{"compound": "gaseous SrMe", "system": "name: methylstrontium", "method": "ωB97M-V without VV10//ωB97X-D3(BJ)", "remark": "not checked against measurements", "isotropic static electronic polarizability [Å³]": 27.4}
{"compound": "gaseous Hf(OH)2", "system": "name: dihydroxohafnium", "method": "ωB97M-V without VV10//ωB97X-D3(BJ)", "remark": "not checked against measurements", "isotropic static electronic polarizability [Å³]": 11.9}
{"compound": "gaseous TiClBr3", "system": "name: tribromochlorotitanium", "method": "ωB97M-V without VV10//ωB97X-D3(BJ)", "remark": "not checked against measurements", "isotropic static electronic polarizability [Å³]": 17.4}
{"compound": "gaseous Se(tBu)Cl", "system": "name: (tert-butyl)chloroselenium", "method": "ωB97M-V without VV10//ωB97X-D3(BJ)", "remark": "not checked against measurements", "isotropic static electronic polarizability [Å³]": 14.0}
{"compound": "gaseous HO2", "system": "name: hydroperoxyl radical", "method": "ωB97M-V without VV10//ωB97X-D3(BJ)", "remark": "not checked against measurements", "isotropic static electronic polarizability [Å³]": 1.94}
{"compound": "gaseous GeHFCl", "system": "name: chlorofluorogermyl radical", "method": "ωB97M-V without VV10//ωB97X-D3(BJ)", "remark": "not checked against measurements", "isotropic static electronic polarizability [Å³]": 6.91}
{"compound": "gaseous SeBr2", "system": "name: selenium dibromide", "method": "ωB97M-V without VV10//ωB97X-D3(BJ)", "remark": "not checked against measurements", "isotropic static electronic polarizability [Å³]": 11.0}
{"compound": "gaseous GaCl2(SMe)", "system": "name: dichloro(methanethiolato)gallium", "method": "ωB97M-V without VV10//ωB97X-D3(BJ)", "remark": "not checked against measurements", "isotropic static electronic polarizability [Å³]": 13.4}
{"compound": "gaseous WHCl2", "system": "name: dichlorohydridotungsten", "method": "ωB97M-V without VV10//ωB97X-D3(BJ)", "remark": "not checked against measurements", "isotropic static electronic polarizability [Å³]": 10.7}
{"compound": "gaseous SnMe(OH)3", "system": "name: trihydroxo(methyl)tin", "method": "ωB97M-V without VV10//ωB97X-D3(BJ)", "remark": "not checked against measurements", "isotropic static electronic polarizability [Å³]": 9.29}
{"compound": "gaseous ZrF4(PMe3)", "system": "name: tetrafluoro(trimethylphosphine)zirconium", "method": "ωB97M-V without VV10//ωB97X-D3(BJ)", "remark": "not checked against measurements", "isotropic static electronic polarizability [Å³]": 14.9}
{"compound": "gaseous AsH(OH)", "system": "name: hydrido(hydroxo)arsenic", "method": "ωB97M-V without VV10//ωB97X-D3(BJ)", "remark": "not checked against measurements", "isotropic static electronic polarizability [Å³]": 5.67}